## trigonal Sn3Zn2CdS3Se3 in P31m
GGA-PBE results
average electron effective mass: 0.40 m₀

## orthorhombic silicon(IV) selenide in Ibam, +1% biaxial strain in the (100) plane
DFT-LDA results
average electron effective mass: 0.55 m₀

## rhombohedral Sc2FeAlO6 in R3
GGA-PBEsol results
average electron effective mass: 4.28 m₀

## rhombohedral InAlN2 in R3m, on the lattice of InGaN2
DFT-LDA results
average electron effective mass: 0.11 m₀

## tetragonal BaSrF4 in P4/mmm
PBEsol+SOC results
average electron effective mass: 0.53 m₀

## monoclinic Ba2LaNbO6 in C2/m, -1% biaxial strain in the (100) plane
GGA-PBE results
average electron effective mass: 0.83 m₀

## trigonal MgZnSSe in P3m1, +3% biaxial strain in the (0001) plane, other dimensions held
TASK results
average electron effective mass: 0.25 m₀

## monoclinic GaAlO3 in Cm, -2.4% biaxial strain in the (100) plane, other dimensions held
GGA-PBEsol results
average electron effective mass: 0.33 m₀